First-principles data

B-substituted 4H-SiC (P63mc, 6.25% of Si atoms replaced, dopant density 3.0×10²¹ cm⁻³) (periodic array of neutral dopants, site beside 4 C (hexagonal), at the undoped r2SCAN lattice, site symmetry 3m, no spin-orbit coupling) was studied in LAK on r²SCAN geometries (remark: the same calculation in HSE06 missed its lab check; another form is close in energy, and other methods may prefer it), where its hole Drude effective mass equals 1.15 m₀ and its bare plasma frequency ωp equals 1.90 eV.
Si (Fd-3m) with Ga on 1.56% of the Si sites (7.7×10²⁰ cm⁻³) (periodic array of neutral dopants, at the undoped r2SCAN lattice, no spin-orbit coupling) was studied in LAK on r²SCAN geometries (remark: the same calculation in HSE06 missed its lab check), where its hole Drude effective mass equals 0.385 m₀ and its bare plasma frequency ωp equals 1.67 eV.
Within DFT (r2SCAN), the F-43m phase of SiGe with Ga-for-Ge substitution at 6.25% of the Ge positions (doping level 1.5×10²¹ cm⁻³) (ordered alloy, periodic array of neutral dopants, at the undoped r2SCAN lattice, no spin-orbit coupling) (remark: the same calculation in HSE06 missed its lab check) is found to have a hole Drude effective mass of 0.345 m₀ and a bare plasma frequency ωp of 2.42 eV.
SiGe (F-43m) with In on 3.7% of the Si sites (8.7×10²⁰ cm⁻³) (ordered alloy, periodic array of neutral dopants, at the undoped r2SCAN lattice, no spin-orbit coupling) was studied in TASK on r²SCAN geometries (remark: the same calculation in HSE06 missed its lab check), where its hole Drude effective mass equals 0.312 m₀ and its bare plasma frequency ωp equals 1.96 eV.
Si3Ge (P-4m2) with Ga on 2.08% of the Ge sites (2.5×10²⁰ cm⁻³) (ordered alloy, periodic array of neutral dopants, at the undoped r2SCAN lattice, no spin-orbit coupling) was studied in TASK on r²SCAN geometries (remark: the same calculation in HSE06 missed its lab check), where its hole Drude effective mass equals 0.291 m₀ and its bare plasma frequency ωp equals 1.09 eV.
Within TASK on r²SCAN geometries, 3C-SiC (F-43m) with Al on 6.25% of the Si sites (3.0×10²¹ cm⁻³) (periodic array of neutral dopants, at the undoped r2SCAN lattice, no spin-orbit coupling) (remark: the same calculation in HSE06 missed its lab check) is found to have a hole Drude effective mass of 0.746 m₀ and a bare plasma frequency ωp of 2.36 eV.
F-43m 3C-SiC with 1.56% Ga occupancy of the Si site (7.6×10²⁰ cm⁻³) (periodic array of neutral dopants, at the undoped r2SCAN lattice, no spin-orbit coupling) was studied in LAK on r²SCAN geometries (remark: the same calculation in HSE06 missed its lab check), where its hole Drude effective mass equals 0.805 m₀ and its bare plasma frequency ωp equals 1.14 eV.
Within LAK on r²SCAN geometries, bulk Si (Fd-3m) containing Ga_Si defects at a site fraction of 0.781% (3.9×10²⁰ cm⁻³) (periodic array of neutral dopants, at the undoped r2SCAN lattice, no spin-orbit coupling) (remark: the same calculation in HSE06 missed its lab check) is found to have a hole Drude effective mass of 0.378 m₀ and a bare plasma frequency ωp of 1.19 eV.